Simulation summary

r2SCAN+rVV10 gives monoclinic MnRu₂Se₅ [C2/m] (remark: the magnetic order is undecided) a net magnetic moment of 0.4 μB/atom.

r2SCAN meta-GGA gives monoclinic InRhTiO₅ [P2₁/c] a net magnetic moment of 0.0 μB/atom.

r2SCAN meta-GGA gives triclinic InRhVO₆ [P-1] (remark: the magnetic order is undecided) a net magnetic moment of 0.0 μB/atom.

r2SCAN meta-GGA predicts that BaCaPd2O5 [P21/m] has a net magnetic moment of 0.0 μB/atom.

r2SCAN meta-GGA predicts that monoclinic Pt₂IrO₆ [P2/m] (remark: the magnetic order is undecided) has a net magnetic moment of 0.0 μB/atom.

HSE06+D3 gives monoclinic CuCdAlTe₃ [Cm] a net magnetic moment of 0.0 μB/atom.

r2SCAN meta-GGA gives orthorhombic BaSiBi [Cmcm] a net magnetic moment of 0.0 μB/atom.

r2SCAN meta-GGA gives monoclinic ScTa₃N₆ [P2₁/c] a net magnetic moment of 0.0 μB/atom.